Calculated properties

formula & symmetry & theory & volume [A^3/atom] \\
\hline
BiCoO$_6$RuSr & Pc & r2SCAN+U & 12.4 \\
Cl$_{17}$PW$_6$ & C2 & r2SCAN+U+rVV10 & 23.6 \\
MgAu2ZnGa & P3m1 & r²SCAN & 18.2 \\
LaAg2GeSi & I4mm & r²SCAN & 20.3 \\
Al$_3$Ni$_2$Zr & P6/mmm & r²SCAN & 14.6 \\
Ag$_9$Ca$_2$Zn$_3$ & C222 & r²SCAN & 18.6 \\
CdLa$_2$O$_6$Pt & P2$_1$/c & r²SCAN & 13.7 \\
Al$_6$NbZr & P4/mmm & r²SCAN & 16.6 \\
Au$_2$BaSb$_2$ & P4/nmm & r2SCAN+rVV10 & 26.4 \\
NaRaY(BO3)2 & R-3 & r²SCAN & 14.1 \\
CsF$_5$HgRb$_2$ & I4/mcm & r²SCAN & 21.3 \\
Ba5Sr2 & R-3m & r²SCAN & 62.7 \\